DFT results

melt-quenched amorphous InGaZnO$_{4}$ (quench rate 270 K/ps), In atom (bonded to 6 O at 2.10 to 2.27 Å), sample 2, generated by quenching, no defect introduced / r2SCAN meta-GGA (remark: such values missed their lab check, which had only other elements; a learned potential made the glass) / ¹¹⁵In quadrupolar coupling constant C_Q: -192 MHz / EFG asymmetry parameter η: 0.09